Simulation summary

r²SCAN ΔSCF on r²SCAN+rVV10 geometries run on pristine Cu(111), surface Cu atom (bonded to H and 9 Cu; level with the adsorbate-free surface's top heavy atom; one of 3 alike) beside reacted SiH3(OH) (split into H3OSi (on Cu) and H (on Cu)), coverage 1.14 × 10¹⁴ cm⁻² (remark: its lab check passed, but had no case like this; other products may be lower) finished: core-level Cu 2p3/2 binding energy (from the Fermi level, calibrated to one measured line) = 932.68 eV, core-level Cu 2p3/2 binding-energy shift (relative to the substrate's own line) = -0.12 eV, initial-state part of the Cu 2p3/2 shift (relative to the substrate's own line) = -0.19 eV, final-state (screening) part of the Cu 2p3/2 shift (relative to the substrate's own line) = 0.07 eV